Computed values

r2SCAN meta-GGA predicts that Sb on Si's site next to interstitial O in diamond cubic Si (space group Fd-3m) (charge +1, C1 but nearly Cs symmetry, local vibrational mode: the highest of 2, an asymmetric Si-O-Si stretch) has a proportion of the vibrational mode's kinetic energy localised on the oxygen of the defect of 0.80, a kinetic energy fraction of the mode localized on a Si neighbor at 1.60 Å from the defect O of 0.11, a kinetic energy fraction of the mode localized on a Si neighbor at 1.62 Å from the defect O of 0.08 and a displacement angle θ relative to ⟨111⟩ (defect O) of 3 deg.
harmonic transition-state theory on rev-vdW-DF2 predicts that the reaction W(Cp)* + O* → W* + cyclo[CH(O)CHCHCHCH]* on W(110) (remark: this method missed its lab check on barriers; the saddle is only one stage's, and another may be higher; the barrier may be too low, as DFT didn't follow the whole path; DFT didn't follow the whole path) has a log10 k_fwd (s⁻¹ per site, unit coverages) at 200 °C of -11.7, a log10 k_fwd (s⁻¹ per site, unit coverages) at 300 °C of -7.8, a log10 k_fwd (s⁻¹ per site, unit coverages) at 400 °C of -5.0 and a log10 of the reverse rate constant in s⁻¹ at 300 °C, per site at unit coverages of 6.1.
r2SCAN+rVV10 gives zb-GaN:Sc with Sc on 58.3% of cation sites (fully relaxed, single Sc28Ga20N48 SQS) (remark: not checked against measurements) an energy relative to the wurtzite-type (B4) structure of 125.6 meV per formula unit.
harmonic transition-state theory on RPBE//rev-vdW-DF2 gives the reaction cyclo[CH(Si)CHCHCHCH]* → (Cp)* + Si* on Ni/Si-terminated NiSi(111) a log10 of the forward rate coefficient in s⁻¹ at 200 °C of 11.4, a log10 of the forward rate coefficient in s⁻¹ at 300 °C of 11.8, a log10 of the forward rate coefficient in s⁻¹ at 400 °C of 12.2 and a log10 of the reverse rate constant in s⁻¹ at 300 °C, per site at unit coverages of 7.1.
r2SCAN on r2SCAN+rVV10 geometries gives the reaction Si-O + H2O → Si-OH + H-O of one molecule with one Si-O bond in organosilicate glass (SiCOH) with CH3/Si = 1/3 (Si30C10O55H30 model) (single typical site: bond length 1.6 Å, Si under attack with 4 O neighbors, departing O with 2 Si neighbors and a bond angle of 164°) (remark: barely checked against measurements; the glass is a bond-switching model; probably about 0.2 eV too low, to judge by coupled cluster on molecules; a higher saddle may lie on the way) an ETS (vs. free gas + empty glass) of 1.72 eV and an energy barrier relative to the most stable pre-reaction complex at the bond of 1.95 eV.
DFT (PBEsol) predicts that the asymmetric 48.2° grain boundary (5 -7 1)/(-1 -1 1) (Σ15) in L12 Zr3Al (remark: not checked against measurements) has a specific grain boundary energy of 0.9 J/m^2.
transition-state theory on ωB97M-V//r2SCAN+rVV10 predicts that ethanol adsorbed on a-Ta2O5 with an OH site density of 4.7 sites/nm² (1.27 nm² supercell, gas pressure 10 Pa) (remark: not checked against measurements; one patch of a glass that a learned potential made; the slab has a lower form) has a log10 θ_mol,eq (fractional, non-reactive) at 250 °C of -1.7.
PBEsol (partly with r2SCAN force constants) + T-matrix and Boltzmann transport gives a Mg dopant on a Si site (Mg_Si) in zinc-blende SiC (1E20 defects/cc, defect charge -2, free-carrier scattering off) (remark: the same calculation in r2SCAN missed its lab check on dopants that give free carriers; the defect's scattering is probably a little low) a mean phonon scattering rate at 2 THz due solely to defect-induced IFC changes of 0.081 ns⁻¹, a mean phonon scattering rate at 3 THz due solely to defect-induced IFC changes of 0.42 ns⁻¹, a mean phonon scattering rate at 4 THz due solely to defect-induced IFC changes of 1.7 ns⁻¹, a mean phonon scattering rate at 6 THz due solely to defect-induced IFC changes of 31 ns⁻¹, a mean phonon scattering rate at 8 THz due solely to defect-induced IFC changes of 120 ns⁻¹ and a mean phonon scattering rate at 12 THz due solely to defect-induced IFC changes of 60 ns⁻¹.
RPBE ΔSCF on r2SCAN+rVV10 geometries predicts that a surface Rh atom (bonded to H and 9 Rh, and to Si of the adsorbate; 0.1 Å above the adsorbate-free surface's top heavy atom; one of 3 alike) beside the adsorbed product of the step SiH3* → SiH2* + H* (earlier: SiH4 dissociates at its bond to H) on pristine Rh(111) (surface concentration Γ = 1.01 nm⁻²) (remark: its lab check passed, but had no case like this; two H had left the Si atom beforehand, which the equation doesn't show; the product may have lower forms) has a Rh 3d5/2 core-level binding energy relative to EF (calibrated against one experimental peak) of 306.98 eV and a binding energy offset of the rhodium 3d5/2 photoemission peak from the substrate's own peak of -0.24 eV.
r2SCAN meta-GGA predicts that the O self-interstitial neighboring the O self-interstitial (O_i–O_i) in monoclinic ZrO2 (q = -2) (remark: such values missed their lab check, which had only other elements) has an initial-state Zr 3d core-level shift (CLS, binding-energy scale) from the perfect lattice for one atom in the shell 2.3 Å from the defect center, ranked 3rd of the shell's 3 site classes by decreasing value of -0.49 eV, a zirconium 3d initial-state chemical shift in binding energy, referenced to the perfect lattice, for the atom with the 2nd highest value among 3 distinct kinds lying 2.3 Å from the centre of the defect of -0.31 eV, a zirconium 3d initial-state core-level shift (CLS) in binding energy with respect to the pristine crystal, for the one atom with the highest value among 3 inequivalent types 2.3 Å from the center of the defect of -0.17 eV, a defect-induced change in the 3d binding energy of one zirconium atom 2.9 Å from the center of the defect (initial-state model, relative to the perfect crystal) of -0.11 eV and a defect-induced change in the 3d binding energy of one zirconium atom 4.6 Å from the center of the defect (initial-state model, relative to the perfect crystal) of -0.50 eV.
HSE06 hybrid DFT gives interstitial H in h-BN (space group P63/mmc) (at the measured lattice, charge 0, spin 1/2, about C3v symmetry, nucleus: B with 3 N at 1.44 to 1.45 Å, 2.43 Å from the atom with the most spin, mean of 3 alike) (remark: this charge is never the stable one) a ¹¹B nuclear quadrupole coupling eQV_zz/h of 3.72 MHz, an EFG asymmetry parameter η of 0.07, a Voronoi atomic spin population ρ of 0.003 electrons and a p-orbital spin population in the atom's PAW sphere of 0.001 electrons.
r2SCAN-D4//ωB97X-D3(BJ) predicts that the gas-phase dissociative ionization e⁻ + Fe(CO)4(SMe2) → Fe(CO)3(SMe2)⁺ + CO + 2 e⁻ (remark: not checked against measurements; the double hybrid and the other functionals disagree; a ground state's spin is unsure) has a 0 K thermochemical threshold energy of 8.53 eV.
rev-vdW-DF2 predicts that the reaction CH3Br* → CH3* + Br* on Si-terminated TaSi2(10-12) has a C–Br distance in the transition state, breaking bond of 2.63 Å, a ν_imag of the transition state (magnitude, slab frozen) of 306 1/cm, a total net Bader charge of the adsorbed species in the TS geometry of -0.39 e and a ZPVE correction to the forward barrier height of -0.09 eV.
ωB97X-D3(BJ) predicts that gaseous CCl2I2⁺ (doublet, rearranged, cation of: dichlorodiiodomethane) has an E_ZPE of 0.222 eV, a lowest vibrational frequency in the harmonic approximation of 140 1/cm and a highest normal-mode frequency (harmonic) of 893 1/cm.
ωB97M-V//ωB97X-D3(BJ) gives the gas-phase dissociation GeMe3(NC4H8)⁺ → GeMe2(NC4H8) + CH3⁺ (ligand: pyrrolidino) (remark: not checked against measurements) a dissociation energy D_0 of 6.07 eV.
r2SCAN meta-GGA predicts that an O atom (bonded to 3 Ga; 2.40 Å from the defect) at an O vacancy holding two H (charge 0; as two H on metals; the missing O was bonded to 3 Ga; nearest metals Ga at 1.6 Å, Ga at 2.0 Å, Ga at 2.1 Å, Ga at 3.5 Å and Ga at 3.5 Å) in amorphous gallium zinc oxide with an atomic Ga:Zn ratio of 5:1 (remark: not checked against measurements; a learned potential made the glass; with the core hole its sign may differ) has an initial-state contribution to the O 1s binding energy shift from the average over O atoms in the defect-free film of -0.43 eV and an O 1s BE shift (initial state only, same atom, defective minus pristine) of -0.12 eV.
transition-state theory with Eckart tunneling on ωB97M-V//ωB97X-D3(BJ) gives the gas-phase abstraction Ni(EtCp)2 + OH → Ni(cyclo[C(CHCH3)CHCHCHCH])(EtCp) + H2O (remark: not checked against measurements; overstated, as the saddle lies below the reactants) a base-10 logarithm of the high-pressure-limit probability of reaction per collision at 100 °C of -4.7, a base-10 logarithm of the high-pressure-limit probability of reaction per collision at 200 °C of -4.8, a base-10 logarithm of the high-pressure-limit probability of reaction per collision at 300 °C of -4.8 and a base-10 logarithm of the high-pressure-limit probability of reaction per collision at 400 °C of -4.8.
LAK ΔSCF on r2SCAN geometries gives an O atom (of a hydroxyl; neighbours Zn at 1.99 Å (which has 4 O), In at 2.16 Å (6 O), In at 2.51 Å (6 O); H at 0.971 Å; 0.97 Å from the defect) at interstitial H (charge +1; as a hydroxyl; nearest metals Zn at 2.3 Å, In at 2.5 Å, Zn at 2.6 Å, In at 2.6 Å and In at 2.8 Å) in a-InGaZnO (In:Ga:Zn = 2:2:1) (remark: a learned potential made the glass; without the cell's charged background, about 0.2 eV higher per unit of positive charge) a core-electron binding energy shift ΔCEBE of O 1s from the O mean in the defect-free film of 1.41 eV.
rev-vdW-DF2 gives the reaction 7 NiSi2(s) + Ni(CO)4(g) → 8 NiSi(s) + 2 SiO2(s) + 4 SiC(s) (remark: this method missed its lab check, putting depositions too far uphill) a ΔE_elec of reaction of -14.94 eV, a free energy change of the reaction at 200 °C, 1 bar of each gas of -12.99 eV, a free energy change of the reaction at 300 °C, 1 bar of each gas of -12.59 eV and a free energy change of the reaction at 400 °C, 1 bar of each gas of -12.20 eV.
ωB97X-D3(BJ) predicts that the product complex of the gas-phase reaction HfCp2Cl2 + SiF(OH)(OSiH3)2 → Hf(OSiF(OSiH3)2)CpCl2 + CpH (singlet; second reactant: a molecular model of a silanol beside a fluoride; surface modeled: silica) has a S_rel (298 K, 1 bar, separated reactants as zero) of -181.8 J/(mol K) and a net charge of the first reactant fragment from Hirshfeld population analysis of 0.24 e.
DFT-LDA gives P21/c HfO2 with 18.8% of the cations replaced by Si (fully relaxed, single Hf26Si6O64 SQS) (remark: not checked against measurements) a mean electronic dielectric constant of 4.77.
optB88-vdW on rev-vdW-DF2 geometries gives an ordered monolayer of the alcohol C18H38O (R-OH → RO* + H*, R = octadecyl, H* on a surface anion) on bare monoclinic WO3(001) (1.84 molecules per nm², 1 per cell) (remark: not checked against measurements; protons moved, so the layer isn't quite the equation's product) a reaction energy per molecule relative to the uncoated surface and gas-phase molecules (negative = favorable) of -3.18 eV.
r2SCAN+rVV10 gives acetylacetone (enol) adsorbed on hydroxylated monoclinic HfO2(-111), with 2.3 terminal OH and 2.3 bridging OH per nm² (undissociated, 0.76 molecules/nm²) (remark: at best metastable, as a reacted form is lower in r2SCAN+rVV10; a bond of the surface opens) an adsorbate charge state from Bader charge analysis (net charge, electron gain negative) of -0.14 e and a vacuum level shift upon adsorption of -0.38 eV.
PBEsol on rescaled r2SCAN geometries predicts that a freestanding 1.83 nm thick membrane with (110) surface orientation, made of Al (space group Fm-3m) (13 monolayers, 300 K, transport along [001]) (remark: not checked against measurements) has a G_ball/W (ΔEF = -0.2 eV) of 28.0 G₀/nm, a G_ball/W (ΔEF = -0.1 eV) of 28.7 G₀/nm, a G_ball/W (ΔEF = +0.1 eV) of 31.4 G₀/nm and a G_ball/W (ΔEF = +0.2 eV) of 30.8 G₀/nm.
RPBE + transition-state theory with r2SCAN vibrations predicts that TiAl2 (space group Cmmm) (Ti-rich by 0.2 at.%, lattice parameter a smaller than b) (remark: the same calculation in r2SCAN missed its lab check on diffusion in compounds; a lower path may exist) has an activation energy for net-transport (not tracer) diffusion of Al along the b axis at 300 °C of 2.72 eV, a log₁₀ of the b-axis Al diffusivity for net mass transport (not the tracer diffusivity) in cm²/s at 100 °C of -38.3, a log₁₀ of the b-axis Al diffusivity for net mass transport (not the tracer diffusivity) in cm²/s at 300 °C of -25.4 and a log₁₀ of the b-axis Al diffusivity for net mass transport (not the tracer diffusivity) in cm²/s at 400 °C of -21.9.
rev-vdW-DF2 gives RuO4 adsorbed on Ru(0001) precovered with 5.9 NH per nm² (1.02 nm² cell) (remark: this method missed its lab check on clean surfaces; an adsorbed state may be short-lived) an adsorption energy, with more negative values meaning stronger binding of -4.07 eV.
CCSD(T)//ωB97X-D3(BJ) gives the Ge(NH2) + H⁻ channel of DEA to gaseous GeH(NH2) (remark: not checked against measurements) a 0 K thermochemical threshold energy of 2.23 eV.
HSE06 (partly with r2SCAN force constants) + T-matrix and Boltzmann transport predicts that a Ta dopant on an In site (Ta_In) in GaInZnO4 (space group R3m) (ordered structure, +2 charge state, defect concentration 1×10²⁰ cm⁻³, electron-phonon scattering neglected) (remark: the same calculation in r2SCAN missed its lab check on dopants that give free carriers; the real, disordered material conducts heat much less well) has an average defect scattering rate of 0.5 THz phonons from mass contrast alone of 0.0049 ns⁻¹, an average defect scattering rate of 1 THz phonons from mass contrast alone of 0.085 ns⁻¹, an average defect scattering rate of 1.5 THz phonons from mass contrast alone of 0.58 ns⁻¹, an average defect scattering rate of 2 THz phonons from mass contrast alone of 3.8 ns⁻¹, an average defect scattering rate of 3 THz phonons from mass contrast alone of 14 ns⁻¹ and an average defect scattering rate of 4 THz phonons from mass contrast alone of 27 ns⁻¹.
LC-ωPBE-D3(BJ)/SMD//B3LYP-D4 gives the solution-phase reaction Si(CH3)(OSiH3)3 + HF → CH4 + SiF(OSiH3)3 (solvent: water) (purely implicit solvation in pure water, undissociated molecules at 1 M) (remark: checked against only a few measurements; the continuum hydrates HF too weakly) a Gibbs free energy of reaction at 25 °C of -120.0 kJ mol⁻¹.
CCSD(T) with measured sublimation enthalpies predicts that the reaction IrF6(g) + 6 AlCl3(g) + 3 H2(g) → Ir(s) + 6 AlCl2F(g) + 6 HCl(g) has an enthalpy change of the reaction at 298 K of -9.48 eV.
one-shot HSE06 on r2SCAN+rVV10 orbitals and geometries gives a T-phase (P42/nmc) Hf0.5Zr0.5O2 (101) film with 5 layers of metal ions and vacuum on both sides (indexing cell: 3.6 × 3.6 × 5.2 Å, cation order: alternating Hf/Zr planes, H2O coverage: 3 per 45 Å² cell on each face) (remark: this method missed its lab check; it may have no barrier to the lower form; sensitive to the arrangement of H; only metastable; the k-mesh can miss a band edge) an ionisation potential from the bulk valence band maximum at the higher-vacuum-level face of 7.21 eV and an IE from the bulk valence band edge (lower-E_vac face) of 6.92 eV.
r2SCAN-D4//ωB97X-D3(BJ) gives the vapor-phase elimination of atomic F from BFCl2 to give BCl2 (remark: not checked against measurements) a ΔE_diss(0 K) of 6.92 eV.